crystal & space group & functional & remark & result \\
\hline
tetragonal Sc$_{4}$FeAl$_{3}$ & P4/mmm, No. 123 & r2SCAN & the magnetic order is undecided & maximum local magnetic moment 2.05 Bohr magnetons; volume magnetization μ$_{0M}$ 0.00 T; absolute spin polarisation at the Fermi level 0.00 %; energy of the lowest non-ferromagnetic order relative to the ferromagnetic state -4 meV per magnetic atom \\
tetragonal PrMnRhSi$_{2}$ & I-4m2, No. 119 & r2SCAN & 4f moments left out & maximum local magnetic moment 3.39 Bohr magnetons; volume magnetization μ$_{0M}$ 0.00 T; absolute spin polarisation at the Fermi level 0.00 %; energy of the lowest non-ferromagnetic order relative to the ferromagnetic state -72 meV per magnetic atom \\
Fe3Co4Al & P4/mmm & r2SCAN & - & maximum local magnetic moment 3.07 Bohr magnetons; volume magnetization μ$_{0M}$ 1.90 T; absolute spin polarisation at the Fermi level 74 %; energy of the lowest non-ferromagnetic order relative to the ferromagnetic state 250 meV per magnetic atom \\
tetragonal Rb$_{2}$K$_{4}$Co$_{2}$O$_{5}$ & P4$_{2}$/mnm, No. 136 & r2SCAN+rVV10 & - & maximum local magnetic moment 2.23 Bohr magnetons; volume magnetization μ$_{0M}$ 0.00 T; energy of the lowest non-ferromagnetic order relative to the ferromagnetic state -95 meV per magnetic atom \\